Formula & System & Method & Remark & FS energy vs. lone neutral passivated center and HF(g) [eV] \\
\hline
a Si dangling bond (backed by two Si and one O) near the interface of SiO2 on Si(001) (model 3) & 0.7 Å into the Si from interface 2, total charge 0, reaction: Si-H + HF → Si-F + H2 & hybrid DFT (HSE06) & one path at one site in one model; an end point may not be fully relaxed; the products have a lower arrangement; not checked against measurements & 0.08 \\